DFT results

r2SCAN+rVV10 predicts that Pnma TiSi(001) on Cc Ga2Se3(010) has a shortest nearest-neighbor distance across the interface of 2.34 Å and a potential step due to the interface dipole of -0.40 eV.
r2SCAN+rVV10 predicts that Ge (110) on top of SiGe (110), lattice match 2 (remark: this method missed its lab check) has a VBO (Ge relative to SiGe) of 0.31 eV and a CBO (Ge relative to SiGe) of -0.01 eV.
HSE06 gives interfacial selenium impurity on silicon lattice sites, NiSi(010) on Si(001) (at a coverage of 1.69 × 10¹⁴ atoms cm⁻²) (remark: a lone dopant may differ; an idealized interface; the same calculation in r2SCAN failed its lab check) an interface segregation energy E_seg with respect to bulk Si of -1.38 eV, an E_seg (relative to bulk NiSi) of -1.26 eV, a transfer energy from bulk Si to bulk NiSi of -0.12 eV and an electron barrier change due to interface doping, ΦBn(doped) − ΦBn(clean) of -0.28 eV.
r2SCAN+rVV10 with HSE06 band edges gives the As (0001)/CdCl2 (0001) interface (remark: this method failed a lab check: a barrier's change between two metals on one substrate) a Schottky barrier to the conduction band of 0.67 eV and a Schottky barrier to the valence band of 4.19 eV.
r2SCAN+rVV10 with HSE06 band edges predicts that Al (111) deposited on MgF2 (110) has a Schottky barrier to the conduction band of 2.22 eV.
r2SCAN gives Y5Si3 on 4H-SiC(000-1) an interface energy of 1.48 J m-2.
r2SCAN gives the interface between crystalline MoAlN2 and a-Al2O3, with 7 interfacial O atoms per nm² (remark: a learned potential made the glass) a work function of the separated electrode of 5.466 eV.
r2SCAN+rVV10 predicts that cubic CdS (110) grown on orthorhombic perovskite BaTiO3 (010) has an ideal work of separation (W_sep) of 1.17 J m-2, a shortest nearest-neighbor distance across the interface of 2.55 Å and a potential step due to the interface dipole of 1.03 eV.